Simulation summary

1. OH- and H-covered AlN(10-10), each outermost Al bearing one OH and each outermost N one H, reaction O-H* + InMe3 → O-InMe2* + CH4 (first ligand exchange), in-plane supercell area 0.93 nm²: r²SCAN+rVV10 (remark: not checked against measurements) energy of adsorption before reaction, with negative values for bound states -1.00 eV, reaction energy after desorption of the gaseous product, relative to the separated reactants -1.86 eV, reaction energy to the adsorbed product state, referenced to the separated reactants, before desorption -2.02 eV, ΔE$_{des}$ of the gaseous product 0.15 eV
2. dinickel silicide [No. 62], vacancy-mediated Cr diffusion, Ni-substitutional, in a pair with V_Ni, axes chosen so that c > a > b, rich limits at Δμ$_i$ = 0 or zero vacancy formation energy, whichever is reached first, without other compounds: r²SCAN (remark: this method missed its lab check; diffusion in real samples may be far faster) diffusion activation energy at the equilibrium vacancy concentration under Ni-rich conditions 2.62 eV, diffusion activation energy at the equilibrium vacancy concentration under Si-rich conditions 1.83 eV
3. InAl7N8 [Cm], interstitial Pt, an ordered alloy: HSE shortest Pt–N bond length, q = +4 2.11 Å, shortest Pt–N bond length, q = +2 1.82 Å, shortest Pt–N bond length, q = +1 1.88 Å, shortest Pt–N bond length, q = 0 2.01 Å
4. clean In$_{0.5}$Ga$_{0.5}$As(110), etch step CHF3(g) → CHF2 (on 1 As) + F (on 1 Ga) (CHF3 breaking its C-F bond), A$_{cell}$ = 1.46 nm²: r²SCAN+rVV10 (remark: the alloy is an ordered stand-in) outward dipole moment of the cell at the TS relative to the unreacted surface 0.03 e Å, μ$_⊥$(products adsorbed) − μ$_⊥$(initial surface) per cell, positive toward the vacuum -0.28 e Å
5. rutile titanium dioxide, Ti vacancy, net spin moment: 2 μB for charge 0, 1 μB for charge -1: HISS (remark: one charge is never the lowest (negative U); depends on the cell's size; such values missed their lab check) photon energy of vertical emission on electron capture at charge 0, if radiative 0.42 eV, vertical photoionization energy for electron emission from charge state -1 4.12 eV
6. a-In-Ga-O (cation ratio In:Ga = 2:1), O atom (bonded to 3 In and 1 Ga; 2.79 Å from the defect) at an O vacancy holding one H (charge +1; as H on metal; the missing O was bonded to 2 In and 1 Ga; nearest metals Ga at 1.9 Å, In at 2.1 Å, In at 2.2 Å, In at 3.4 Å and In at 3.6 Å): HSE06 on r²SCAN geometries (remark: such values missed their lab check; a learned potential made the glass) oxygen-17 quadrupolar coupling C_Q -2.83 MHz
7. zirconia [No. 29], Nb dopant on a Zr site: r²SCAN niobium Bader net charge at a total defect charge of -4 1.33 e, niobium Bader net charge at a total defect charge of -5 1.20 e
8. Sn-substituted Pca2₁ HfO$_2$, 6.25% of cation sites, on a (001) polar-phase template at -2% epitaxial strain, in its own energetically favored orientation, one Hf$_{30}$Sn$_2$O$_{64}$ quasirandom configuration: r²SCAN (remark: not checked against measurements) energy difference from the polar Pca2_1 film, E − E$_{film}$(Pca2_1) -20.1 meV per formula unit
9. Ti$_2$AlN [No. 194], Pd dopant on an Al site: PBEsol on r²SCAN geometries (remark: not checked against measurements) heat of solution of palladium (references: bulk Pd and bulk Al) -0.02 eV
10. gas-phase ion-pair formation e⁻ + TeMe(NiPr2) → Te(NiPr2)⁺ + CH3⁻ + e⁻: PBE0-D3(BJ)//ωB97X-D3(BJ) (remark: not checked against measurements; a ground state's spin is unsure) minimum energy thermochemically required for the reaction at 0 K 9.18 eV
11. reaction Ru(acac)2(CO)2* → Ru(CH3C(O)CC(CH3)O)(acac)(CO)2* + H* on Al-terminated RuAl(100) precovered with 2.5 CH3 per nm², 1.61 nm² cell, acac: acetylacetonate: harmonic transition-state theory on r²SCAN+rVV10//rev-vdW-DF2 (remark: the same calculation in rev-vdW-DF2 missed its lab check on clean surfaces' barriers; the barrier may be far too high, as the path may not begin at the reactant's lowest pose; may be too fast, as any rise to the separated fragments isn't counted) log10(k$_1$/s⁻¹), forward step, T = 200 °C -1.2, log10(k$_1$/s⁻¹), forward step, T = 300 °C 1.2, log10(k$_1$/s⁻¹), forward step, T = 400 °C 3.0
12. t-HfO$_2$:Tb (P42/nmc) with 6.25% Tb on the cation sublattice and 1.56% charge-compensating V_O on the O sublattice, 0 GPa, Hf$_{30}$Tb$_2$O$_{63}$ quasirandom supercell, single configuration: DFT-LDA (remark: not checked against measurements) average high-frequency dielectric constant ε$_∞$ 5.17
13. surface reaction Hf(CH$_3$)$_2$(ads) + H(ads) → Hf(CH$_3$)(ads) + CH$_4$(ads) on Hf/N-terminated HfN(100): RPBE//rev-vdW-DF2 (remark: this method puts whole depositions too far uphill) ΔE$_r$ (each adsorbed species calculated separately) 0.97 eV
14. otherwise clean Si(001)-2×1, with one Ge atom in the nearest like top site that isn't bonded to the site, reaction SiH2Cl* → SiH2* + Cl* (decomposition of an adsorbed fragment; the group's Cl moves to a surface Si atom that is three or more bonds from its site, and its Si atom bonds to a surface Si atom that is two bonds from its site) at the two atoms of one dimer (Si-SiH2Cl and Si-Cl), 2.36 nm² cell: rev-vdW-DF2//r²SCAN+rVV10 (remark: not checked against measurements; the reference surface relaxed to a lower form) reaction energy to the product at the most stable site found -0.69 eV
15. single Al adatom at a B-type step on Al(111) with Ni in every other edge site: transition-state theory on RPBE with r²SCAN+rVV10's prefactor (remark: the same calculation in r2SCAN+rVV10 missed its lab check on barriers; the adatom is metastable, as it's lower once it enters or rearranges the surface; probably depends on the cell's size; the clean slab's structure differs between functionals; the added element's arrangement is assumed) rate constant k(25 °C) per path for descent of the step by hopping 8.2e+09 s⁻¹, rate constant k(100 °C) per path for descent of the step by hopping 2.8e+10 s⁻¹, rate constant k(250 °C) per path for descent of the step by hopping 1.1e+11 s⁻¹
16. a-In–Ga–Zn–O with cation ratio In:Ga:Zn = 1:3:2, 12 non-hydroxyl O atoms (those within 4 Å of the defect) at interstitial H (charge -1; as a hydroxyl; nearest metals Zn at 2.3 Å, Zn at 2.4 Å, Ga at 2.6 Å, In at 2.6 Å and In at 3.0 Å): r²SCAN (remark: not checked against measurements; a learned potential made the glass; metals trap two of the electrons, and in HSE06 such forms are almost never as stable as charge +1; without the cell's charged background, about 0.2 eV higher per unit of positive charge) average initial-state O 1s core-level binding energy shift relative to the same atoms in the defect-free structure -0.02 eV